First-principles data

compound; space group; functional; result
LaRu3Si7; R-3c; DFT-r2SCAN; "plasma frequency 2.10 eV; RMS Fermi velocity 2.91 ×10⁵ m/s; product of resistivity and mean free path 35.3 ×10⁻¹⁶ Ω m²; ω_p,min 1.90 eV; maximum plasma energy ħω_p 2.20 eV; ρλ product along the best axis 31.8 ×10⁻¹⁶ Ω m²"
Au4ZnAl; C2/c; DFT-r2SCAN; "plasma frequency 6.17 eV; RMS Fermi velocity 9.85 ×10⁵ m/s; product of resistivity and mean free path 13.4 ×10⁻¹⁶ Ω m²; ω_p,min 5.41 eV; maximum plasma energy ħω_p 6.70 eV; ρλ product along the best axis 12.1 ×10⁻¹⁶ Ω m²"
monoclinic Cu2 Rh1 Y2; No. 12; DFT-r2SCAN; "plasma frequency 3.35 eV; RMS Fermi velocity 4.08 ×10⁵ m/s; product of resistivity and mean free path 19.0 ×10⁻¹⁶ Ω m²; ω_p,min 2.78 eV; maximum plasma energy ħω_p 3.88 eV; ρλ product along the best axis 14.0 ×10⁻¹⁶ Ω m²"
orthorhombic Ge1 Se1 Te1; No. 71; r²SCAN+rVV10; "plasma frequency 2.28 eV; RMS Fermi velocity 5.02 ×10⁵ m/s; product of resistivity and mean free path 50.5 ×10⁻¹⁶ Ω m²; ω_p,min 1.57 eV; maximum plasma energy ħω_p 3.15 eV; ρλ product along the best axis 26.2 ×10⁻¹⁶ Ω m²"
Ni8Ir; I4/mmm; DFT-r2SCAN; "plasma frequency 5.58 eV; RMS Fermi velocity 3.70 ×10⁵ m/s; product of resistivity and mean free path 8.01 ×10⁻¹⁶ Ω m²; ω_p,min 5.40 eV; maximum plasma energy ħω_p 5.66 eV; ρλ product along the best axis 7.77 ×10⁻¹⁶ Ω m²"
orthorhombic Ag4 La3 Zn4; No. 71; DFT-r2SCAN; "plasma frequency 3.17 eV; RMS Fermi velocity 3.27 ×10⁵ m/s; product of resistivity and mean free path 17.2 ×10⁻¹⁶ Ω m²; ω_p,min 2.72 eV; maximum plasma energy ħω_p 3.73 eV; ρλ product along the best axis 12.6 ×10⁻¹⁶ Ω m²"
MgPd4Al3; P4/mmm; DFT-r2SCAN; "plasma frequency 7.69 eV; RMS Fermi velocity 10.0 ×10⁵ m/s; product of resistivity and mean free path 8.55 ×10⁻¹⁶ Ω m²; ω_p,min 7.49 eV; maximum plasma energy ħω_p 7.79 eV; ρλ product along the best axis 8.28 ×10⁻¹⁶ Ω m²"
hexagonal Be1 Ru1 Ta1; No. 189; DFT-r2SCAN; "plasma frequency 2.58 eV; RMS Fermi velocity 4.13 ×10⁵ m/s; product of resistivity and mean free path 31.5 ×10⁻¹⁶ Ω m²; ω_p,min 2.19 eV; maximum plasma energy ħω_p 3.23 eV; ρλ product along the best axis 21.2 ×10⁻¹⁶ Ω m²"
monoclinic Ba6 I3 P1 Pt2; No. 12; r²SCAN+rVV10; "plasma frequency 1.21 eV; RMS Fermi velocity 1.87 ×10⁵ m/s; product of resistivity and mean free path 66.2 ×10⁻¹⁶ Ω m²; ω_p,min 1.01 eV; maximum plasma energy ħω_p 1.43 eV; ρλ product along the best axis 48.4 ×10⁻¹⁶ Ω m²"
monoclinic Au1 Ni1 Ta1; No. 12; DFT-r2SCAN; "plasma frequency 3.97 eV; RMS Fermi velocity 4.03 ×10⁵ m/s; product of resistivity and mean free path 13.5 ×10⁻¹⁶ Ω m²; ω_p,min 2.87 eV; maximum plasma energy ħω_p 5.38 eV; ρλ product along the best axis 7.35 ×10⁻¹⁶ Ω m²"
CuSbAs2; I-42d; r²SCAN+rVV10; "plasma frequency 1.38 eV; RMS Fermi velocity 4.45 ×10⁵ m/s; product of resistivity and mean free path 119 ×10⁻¹⁶ Ω m²; ω_p,min 1.35 eV; maximum plasma energy ħω_p 1.45 eV; ρλ product along the best axis 107 ×10⁻¹⁶ Ω m²"
Sn6AsSe3S2; C2/m; r²SCAN+rVV10; "plasma frequency 3.63 eV; RMS Fermi velocity 6.86 ×10⁵ m/s; product of resistivity and mean free path 27.0 ×10⁻¹⁶ Ω m²; ω_p,min 3.37 eV; maximum plasma energy ħω_p 3.88 eV; ρλ product along the best axis 23.6 ×10⁻¹⁶ Ω m²"
monoclinic Ag4 La5; No. 12; DFT-r2SCAN; "plasma frequency 2.04 eV; RMS Fermi velocity 2.23 ×10⁵ m/s; product of resistivity and mean free path 28.8 ×10⁻¹⁶ Ω m²; ω_p,min 1.51 eV; maximum plasma energy ħω_p 2.30 eV; ρλ product along the best axis 23.6 ×10⁻¹⁶ Ω m²"
cubic H1 Pb1 Pu3; No. 221; DFT-r2SCAN; "plasma frequency 1.61 eV; RMS Fermi velocity 0.85 ×10⁵ m/s; product of resistivity and mean free path 29.8 ×10⁻¹⁶ Ω m²; transport spin polarisation -48 %"
NiCoAsO6; P-31c; r²SCAN+U; "plasma frequency 1.50 eV; RMS Fermi velocity 1.44 ×10⁵ m/s; product of resistivity and mean free path 33.2 ×10⁻¹⁶ Ω m²; ω_p,min 1.28 eV; maximum plasma energy ħω_p 1.86 eV; ρλ product along the best axis 23.7 ×10⁻¹⁶ Ω m²"
rhombohedral La8 S1 Sn3 Te4; No. 166; r²SCAN+rVV10; "plasma frequency 2.81 eV; RMS Fermi velocity 5.62 ×10⁵ m/s; product of resistivity and mean free path 34.8 ×10⁻¹⁶ Ω m²; ω_p,min 2.81 eV; maximum plasma energy ħω_p 2.82 eV; ρλ product along the best axis 34.6 ×10⁻¹⁶ Ω m²"
tetragonal Nb2 Ra3 S7; No. 139; r²SCAN+rVV10; "plasma frequency 2.94 eV; RMS Fermi velocity 6.16 ×10⁵ m/s; product of resistivity and mean free path 35.6 ×10⁻¹⁶ Ω m²; ω_p,min 0.28 eV; maximum plasma energy ħω_p 3.59 eV; ρλ product along the best axis 23.8 ×10⁻¹⁶ Ω m²"
orthorhombic Ge1 Ti2 Zn5; No. 55; DFT-r2SCAN; "plasma frequency 3.88 eV; RMS Fermi velocity 4.58 ×10⁵ m/s; product of resistivity and mean free path 17.2 ×10⁻¹⁶ Ω m²; ω_p,min 3.49 eV; maximum plasma energy ħω_p 4.43 eV; ρλ product along the best axis 13.3 ×10⁻¹⁶ Ω m²"
hexagonal Fe1 Sb2 Sc3 Zr3; No. 189; DFT-r2SCAN; "plasma frequency 1.88 eV; RMS Fermi velocity 2.42 ×10⁵ m/s; product of resistivity and mean free path 37.3 ×10⁻¹⁶ Ω m²; ω_p,min 1.32 eV; maximum plasma energy ħω_p 2.67 eV; ρλ product along the best axis 19.7 ×10⁻¹⁶ Ω m²"
orthorhombic As4 La3 Rh4; No. 71; DFT-r2SCAN; "plasma frequency 2.24 eV; RMS Fermi velocity 3.29 ×10⁵ m/s; product of resistivity and mean free path 35.7 ×10⁻¹⁶ Ω m²; ω_p,min 2.16 eV; maximum plasma energy ħω_p 2.37 eV; ρλ product along the best axis 30.0 ×10⁻¹⁶ Ω m²"
monoclinic Ag2 Co1 Sc8; No. 8; DFT-r2SCAN; "plasma frequency 1.77 eV; RMS Fermi velocity 2.01 ×10⁵ m/s; product of resistivity and mean free path 34.2 ×10⁻¹⁶ Ω m²; ω_p,min 1.29 eV; maximum plasma energy ħω_p 2.30 eV; ρλ product along the best axis 22.7 ×10⁻¹⁶ Ω m²"
TaRh2Ir; P4/mmm; DFT-r2SCAN; "plasma frequency 5.54 eV; RMS Fermi velocity 6.62 ×10⁵ m/s; product of resistivity and mean free path 11.1 ×10⁻¹⁶ Ω m²; ω_p,min 5.45 eV; maximum plasma energy ħω_p 5.71 eV; ρλ product along the best axis 10.5 ×10⁻¹⁶ Ω m²"
monoclinic Cr1 Cu2 Se4 Tl2; No. 12; DFT-r2SCAN; "plasma frequency 2.07 eV; RMS Fermi velocity 3.18 ×10⁵ m/s; product of resistivity and mean free path 38.7 ×10⁻¹⁶ Ω m²; ω_p,min 1.52 eV; maximum plasma energy ħω_p 2.72 eV; ρλ product along the best axis 22.9 ×10⁻¹⁶ Ω m²"
tetragonal Cu1 Pd1 Si2 Sr1; No. 119; DFT-r2SCAN; "plasma frequency 5.39 eV; RMS Fermi velocity 6.79 ×10⁵ m/s; product of resistivity and mean free path 12.3 ×10⁻¹⁶ Ω m²; ω_p,min 5.12 eV; maximum plasma energy ħω_p 5.90 eV; ρλ product along the best axis 10.7 ×10⁻¹⁶ Ω m²"